Simulation summary

## Mo4Ge3Si5 (P4/nmm)
DFT-r2SCAN results
formation energy: -0.32 eV per atom

## Hf18C12Te5 (P-62m)
DFT-r2SCAN results
formation energy: -0.95 eV per atom

## potassium pentafluoroaluminate (K2AlF5) (P4/mmm)
DFT-r2SCAN results
formation energy: -3.52 eV per atom

## Sr2PtO3 (Ama2)
r2SCAN+rVV10 results
formation energy: -2.16 eV per atom

## BaCoIrAs2 (P4/nmm)
DFT-r2SCAN results
formation energy: -0.69 eV per atom

## La2NiGaO6 (C2/m)
r2SCAN+U results
formation energy: -2.74 eV per atom

## Mg13BeSn13SiP28 (P1)
r2SCANh results
formation energy: -0.41 eV per atom

## Sc3Ge6SbTe12 (P-1)
DFT-r2SCAN results
formation energy: -0.48 eV per atom

## Ba2Sr4La3W6N18 (Immm)
DFT-r2SCAN results
formation energy: -1.18 eV per atom

## ZnSc3InGa4TiO15 (C2/m)
DFT-r2SCAN results
formation energy: -2.70 eV per atom

## BiP9 (P21/c)
DFT-HSE06 results
formation energy: 0.03 eV per atom

## Ca23HfW7PoO48 (P-1)
r2SCANh results
formation energy: -2.99 eV per atom

## Sr3WN4 (Pmn21)
r2SCANh results
formation energy: -1.11 eV per atom

## YMnSi (P4/nmm)
SCAN results
formation energy: -0.65 eV per atom

## Co3NiSi4 (R3)
DFT-r2SCAN results
formation energy: -0.47 eV per atom

## Mn4Co4Ni4GeSi3 (P-43m)
DFT-r2SCAN results
formation energy: -0.41 eV per atom